First-principles data

We ran LC-ωPBE-D3(BJ)/SMD//B3LYP-D4 with no outer waters and a literature proton hydration energy on the aqueous equilibrium [PO3(OH)]²⁻ ⇌ [PO4]³⁻ + H⁺ (remark: the same calculation in ωB97M-V/SMD missed its lab check; the method's mean absolute error on like measurements is 4.1 log units) and found that its acid dissociation constant (pKa) at 25 °C is 23.7.
When a gain peak (mostly the symmetric C-H stretch of CH3 bonded to Si) in the infrared difference spectrum (after less before, reacting groups only, field normal to the surface, 20 cm-1 line width) of the step O-H* + SiMe3(NMe2) → O-SiMe3* + HNMe2 on a-Al₂O₃ surface at a coverage of 7.2 OH/nm² (1.1 nm² supercell) is calculated with r²SCAN+rVV10 (remark: such values missed their lab check in r2SCAN+rVV10; one small patch, and a learned potential made the glass; the product may have lower forms), the vibrational frequency in the harmonic approximation is 3007 cm⁻¹.
When interstitial Ru in monoclinic hafnium dioxide [P2₁/c, #14] (charge +1, spin 1/2, about Ci symmetry, nucleus: Ru with 4 O at 2.06 to 2.07 Å and 2 Hf at 2.52 Å, part of the defect and with the most spin) is calculated with r²SCAN on HSE06 geometries (remark: not checked against measurements), the ¹⁰¹Ru nuclear quadrupole coupling constant e²qQ/h is 189 MHz.
We ran scalar-relativistic r²SCAN on an isolated Be⁰–Sc⁰ atom pair (energy: CM frame, scattering: classical, potential: repulsive part, state: lowest found) (remark: not checked against measurements) and found that its σ_m at 100 eV is 1.85 Å², its σ_m at 300 eV is 0.915 Å², its σ_m at 1000 eV is 0.357 Å² and its σ_m at 3000 eV is 0.131 Å².
When the reaction Hf(OtBu)4 → C16H35HfO4* + H* (by C-H scission; Hf(OtBu)4 = tetrakis(tert-butoxo)hafnium) at a full inhibitor layer of butanethiol (bound by BuSH → C4H9S* + ½ H2; 5.7 per nm²) on bare (0001) face of ruthenium (surface cell area 1.57 nm², p = 10 Pa) is calculated with transition-state theory on r²SCAN+rVV10 (remark: not checked against measurements; from a constrained structure, not a true saddle; the final products' energy is unknown; the inhibitors move aside, over an unknown barrier; with estimated vibrations), the common logarithm of the net per-site reaction rate in s⁻¹ at 150 °C, competition from other reactions ignored is -50.0, the common logarithm of the net per-site reaction rate in s⁻¹ at 250 °C, competition from other reactions ignored is -41.6 and the common logarithm of the net per-site reaction rate in s⁻¹ at 350 °C, competition from other reactions ignored is -35.8.
We ran B2GP-PLYP-D3(BJ)//ωB97X-D3(BJ) on gaseous BiH3 (name: bismuth trihydride) (remark: not checked against measurements; the ion is at best metastable) and found that its EA_ad is -0.44 eV and its anion vertical detachment energy is 0.64 eV.
We ran transition-state theory on HSE06-D3(BJ)//r²SCAN+rVV10 on the reaction O-H* + SiPh(OMe)3 → O-SiPh(OMe)2* + MeOH (SiPh(OMe)3 = trimethoxy(phenyl)silane) on amorphous SiO2 with 4.1 OH per nm² (1.45 nm² cell, gas at 10 Pa) (remark: not checked against measurements; one patch of a glass that a learned potential made; the slab has a lower form) and found that its activation energy from the local Arrhenius slope for gaseous product desorption at 250 °C is 0.38 eV and its log10 of the desorption rate constant of the gaseous product in s⁻¹ at 250 °C is 11.6.
When interstitial Ir in β-trisilicon tetranitride (M_tot = 1 μ_B at q = -2, M_tot = 0 μ_B at q = -3, metastable state at q = -2) is calculated with HISS + one-dimensional multiphonon theory with HSE06 coupling (remark: one charge is never the lowest (negative U); the carrier changes its orbital on the way; the repulsion is overstated; depends on where the coupling is taken; such values missed their lab check badly, and real capture can be far faster), the direct nonradiative multiphonon electron capture cross section at T = 300 K, initial charge state -2 is 1.9e-22 cm².
We ran DFT-r2SCAN on an O atom (bonded to 1 In, 1 Ga and 2 Zn; 2.81 Å from the defect) at interstitial H (charge +1; as a hydroxyl; nearest metals Zn at 2.5 Å, Zn at 2.6 Å, In at 2.7 Å, Zn at 2.9 Å and Zn at 3.0 Å) in amorphous InGaZnO4 (cooled at 3 K/ps) (remark: such values missed their lab check; a learned potential made the glass) and found that its ¹⁷O quadrupole coupling constant (C_Q) is -2.07 MHz and its electric field gradient asymmetry parameter is 0.58.
We ran LDA on r²SCAN+rVV10 geometries on the 6-cation-layer free-standing (0001) slab of hexagonal wurtzite ZnO (P63mc) ((2×2) cell, Cl⁻(ads) on the + face, H⁺(ads) on the − face, 2 of each per 36 Å²) (remark: not checked against measurements; rough, as the bare film leaves this phase) and found that its reaction energy relative to the bare film per pair of charges added to the surfaces, with uptake of HCl (negative if favorable) is -2.997 eV.
When the reaction GeH4(g) + Cl* → H* + GeH3Cl(g) (exchange with a surface group; the two bonds swap partners) at a surface Si atom on Cl-covered Si(001)-2×1, strained by −1.5% in its plane (2.29 nm² cell) is calculated with ωB97M-V//r²SCAN+rVV10 (remark: not checked against measurements; includes a rearrangement after desorption), the desorption energy of the volatile product is 0.05 eV.
We ran PBEsol ΔSCF on HSE06 geometries on an O atom (bonded to 2 Al at 1.85 to 1.91 Å and 2 Hf at 2.16 to 2.24 Å; 0.2 Å into the amorphous HfO2 from the interface) in a stack of HfO₂ on Al₂O₃ (both amorphous) (remark: atoms' shifts narrowly missed their lab check; one small model of the interface) and found that its O 1s core-electron binding energy shift (ΔCEBE), with the a-HfO₂ interior average set to zero is 1.27 eV, its initial-state O 1s core-level shift with respect to the average line position inside the a-HfO₂ is 0.68 eV and its final-state part of the O 1s CLS (vs. a-HfO₂ interior mean) is 0.59 eV.
When Al4 C5 Zr2 [R3̄m, #166] (at the r2SCAN equilibrium geometry) is calculated with DFT-r2SCAN, the ballistic-limit conductance per cross-sectional area, current crossing the (0001) plane is 0.0973 ×10¹⁵ S/m², the ballistic-limit conductance per cross-sectional area, current crossing the (101̄0) plane is 0.221 ×10¹⁵ S/m², the ballistic-limit conductance per cross-sectional area, current crossing the (112̄0) plane is 0.223 ×10¹⁵ S/m² and the ballistic-limit conductance per cross-sectional area, current crossing the (101̄1) plane is 0.220 ×10¹⁵ S/m².
When the conversion of surface-bound MoCl₄ and AlH₂ into surface-bound AlH₂Cl and MoCl₃ on Mo(110) is calculated with harmonic transition-state theory on optB88-vdW//rev-vdW-DF2 (remark: the same calculation in rev-vdW-DF2 missed its lab check on barriers; only an estimate, as no saddle converged), the base-10 logarithm of the per-site forward rate constant in s⁻¹ at 200 °C and unit coverages is 3.7, the base-10 logarithm of the per-site forward rate constant in s⁻¹ at 300 °C and unit coverages is 5.0, the base-10 logarithm of the per-site forward rate constant in s⁻¹ at 400 °C and unit coverages is 6.0 and the lg(k_rev/s⁻¹) at 300 °C, site-normalised, unit coverages is 8.9.
We ran HSE06 ΔSCF on an O atom (bonded to 2 Si at 1.61 to 1.63 Å with an angle of 144°; 3.9 Å from the defect's centre; 1.8 Å into the amorphous SiO2 from the interface) at a Si dangling bond (backed by three Si, a model of the Pb1 centre) with N in place of the Si (charge 0; 1.2 Å into the Si from the interface) in a stack of Si(001) with an overlayer of SiO₂ (remark: atoms' shifts narrowly missed their lab check; one small model of the interface) and found that its ΔE_B(O 1s) relative to the same atom in the defect-free system is -0.05 eV.
When polar orthorhombic (Pca21) ZrO2 with Mg on 3.12% of the cation sites and compensating vacancies on 1.56% of the O sites ((001) film at -2% biaxial strain, one quasi-random Zr31MgO63 cell, single domain, axis 1 the long one and 3 along the polarization as counted from fluorite) is calculated with DFT-r2SCAN (remark: not checked against measurements), the stress-form piezoelectric constant (e31) is -0.73 C/m², the stress-form piezoelectric constant (e32) is -1.87 C/m², the stress-form piezoelectric constant (e15) is -0.06 C/m² and the stress-form piezoelectric constant (e24) is 0.85 C/m².
We ran r²SCAN+rVV10 on a 5-atom W cluster on bare WC(0001), ending in W (no chemical reaction with the support) (remark: this method missed its lab check) and found that its energy of the heaped or upright form less the flat-lying form is 1.09 eV.
When the reaction O-H* + HfCp2Cl2 → O-Hf(C5H5)Cl2* + CpH (HfCp2Cl2 = dichlorobis(cyclopentadienyl)hafnium) on amorphous MoO3 with 4.1 OH per nm² (a model of molybdenum's native oxide) (1.46 nm² cell) is calculated with optB88-vdW//r²SCAN+rVV10 (remark: not checked against measurements; includes a surface proton's move; one patch of a glass that a learned potential made), the reaction energy including product desorption, relative to the separated reactants is -0.81 eV.
When the gas-phase dissociative electron attachment e⁻ + CoF2(OH) → CoF2⁻ + OH is calculated with PBE0-D3(BJ)//ωB97X-D3(BJ) (remark: not checked against measurements), the reaction threshold energy from thermochemistry at 0 K is 0.29 eV.
We ran B3LYP-D4/C-PCM on the aqueous-phase oxidation of GeF₃-SiH₃ (a cluster representing SiGe) at the Ge-Si bond by the HO₂⁻ ion (multistep oxidation in 1 M etchant with 3 extra explicit solvent waters) (remark: this method missed its lab check; ωB97M-V's barriers for Ge and SiGe are far above those from measured etch rates) and found that its Gibbs free energy increase at 25 °C between the two points that define the ωB97M-V barrier is 52.6 kJ/mol.
When an O atom (neighbours Ga at 1.89 Å (which has 5 O), Ga at 1.91 Å (3 O), Ga at 2.03 Å (5 O), Zn at 2.38 Å (5 O); 2.5 Å from the defect) at an O vacancy holding two H (charge +1; as H2; the missing O was bonded to 3 Ga; nearest metals Ga at 1.7 Å, Ga at 2.6 Å, Ga at 2.8 Å, Ga at 2.9 Å and Ga at 3.4 Å) in Ga-Zn-O in the amorphous phase (Ga:Zn at. ratio 5:1) is calculated with LAK on r²SCAN geometries (remark: not checked against measurements; a learned potential made the glass; this form is never the stable one in HSE06), the Fermi contact coupling A_iso of ¹⁷O is -66.2 MHz, the principal ¹⁷O hyperfine coupling constant of smallest magnitude is -56.0 MHz, the intermediate-magnitude ¹⁷O A-tensor principal component is -56.6 MHz and the largest-magnitude ¹⁷O A-tensor principal component is -86.1 MHz.
When Gd substituting for C in 3C-carborundum [F4̄3m, #216] (atoms exchanged with reservoirs of the pure elements) is calculated with r²SCAN with HSE06 band edges (remark: not converged with the cell's size; the guest's 4f shell is frozen; not checked against measurements), the defect formation energy E^f for a mid-gap Fermi level is 9.16 eV and the lowest-formation-energy charge state at midgap is 2 e.
When SiH₃I* dissociation to SiH₃* + I* on Si-terminated PtSi(011) (cell axes ordered b < a < c) is calculated with harmonic transition-state theory on RPBE//rev-vdW-DF2, the lg(k_rev/s⁻¹) at 300 °C, site-normalised, unit coverages is -2.6 and the log10 of the reactive sticking probability at 300 °C is -7.5.
We ran DFT-HSE06 on B substituting for Mg next to a Mg-site vacancy in magnesium monoxide (MgO) (lowest formation energy configuration for each q) (remark: not checked against measurements) and found that its (+/0) level relative to the valence band maximum is 0.55 eV, its linear pressure coefficient of ε(+1/0) − E_VBM is -23 meV/GPa and its pressure coefficient of the (+1/0) transition level relative to the conduction band, as depth below the CBM is 88 meV/GPa.
When an isolated V⁰–Os⁰ atom pair (lowest state found, E(AB) − E(A) − E(B)) is calculated with scalar-relativistic LDA (remark: not checked against measurements; lacks spin-orbit coupling, which matters here), the interaction potential at an internuclear distance of 1.6 Å is -4.401 eV and the interaction potential at an internuclear distance of 1.8 Å is -6.876 eV.
When the gas-phase reaction Al(CH3)2I → Al(CH3)2 + I is calculated with a collision-limit estimate on ωB97M(2)//PBE0-D3(BJ) with Lindemann falloff (remark: not checked against measurements), the log k upper limit (base 10, k in s⁻¹) at 300 °C and 100 Pa N₂ is -17.1.
When gaseous Ni(dmap)2 (dmap: 1-dimethylamino-2-propoxide) is calculated with ωB97M-V//ωB97X-D3(BJ), the lowest-energy spin multiplicity is 1.